DFT results

K2Au4AsP [C2], C2 ordering by PBEsol -> ΔE vs. I-4 order 3.571 meV/atom
ZrCo5 [P6/mmm] by PBEsol+DMFT -> calculated E_g 0.0 eV
CrBrI2 [Amm2] by r²SCAN (remark: not the ground state) -> net magnetic moment μ 0.8 Bohr magnetons per atom
Fe7Co2Al3 [Immm], Immm order with 33% unlike pairs by PBEsol -> net magnetic moment μ 1.3 Bohr magnetons per atom
Pt3TaTeSe7 [Pm] by rVV10 -> formation energy -0.4 eV/atom
zirconium digermanide [P6222] by r²SCAN -> density of states N(E) averaged over approximately E_F ± 0.2 eV 0.374 states/eV per atom
Ti2Si2WC5 [P3m1] by PET-OMat-S (machine-learned potential) -> G_VRH 65.17 GPa, Hill Young's modulus E_H 174.4 GPa, stiffness matrix element C11 290.0 GPa, stiffness matrix element C12 113.3 GPa, stiffness matrix element C13 117.8 GPa, stiffness matrix element C33 341.2 GPa
IrCuO4 [I41md] by HSE06 -> mean atomic volume 10 A^3/atom
Cu3AgIn5 [I-4m2], shear strain of +3% between the [001] and [100] directions by r²SCAN -> density of states N(E) averaged over approximately E_F ± 0.2 eV 0.308 states/eV per atom, strain energy 1.502 meV/atom, shear stress τ 0.784 GPa
Ag2MnWO6 [R3] by SevenNet-0+D3(BJ) (machine-learned potential) -> mean atomic volume 13 A^3/atom
AgPbSeBr [P4/nmm] by HSE06 -> calculated E_g 0.0 eV
CoNi6Sb [P4/mmm], (110) plane strained biaxially by -0.5% by r²SCAN -> net magnetic moment μ 0.6 Bohr magnetons per atom